{"formula": "orthorhombic (Pca2_1) HfO2(001) ferroelectric capacitor with Mo(110) electrodes at zero bias", "case": "8 cation planes thick, bcc Mo strained to fit the film, abrupt single-domain model, polarization counted from cubic fluorite, with 1/2 O removed for each outermost cation at its top interface, polarized away from the top interface, planes counted from the interface that the polarization points away from", "xc": "r2SCAN+rVV10", "remark": "not checked against measurements", "out-of-plane polar shift between the cation and anion sublattices at cation layer 2 [Å]": 0.30, "out-of-plane polar shift between the cation and anion sublattices at cation layer 3 [Å]": 0.31, "out-of-plane polar shift between the cation and anion sublattices at cation layer 4 [Å]": 0.31, "out-of-plane polar shift between the cation and anion sublattices at cation layer 5 [Å]": 0.31, "out-of-plane polar shift between the cation and anion sublattices at cation layer 6 [Å]": 0.32, "out-of-plane polar shift between the cation and anion sublattices at cation layer 7 [Å]": 0.32}